Task: estimate the r²SCAN result for ordered YHf0.75Zr0.25Bi (No. 12).
Answer: ΔE_f -0.60 eV per atom

Q: What does r2SCAN+SOC give for Ca1 La1 N4 (No. 5)?
A: The ΔE_f is -0.82 eV per atom.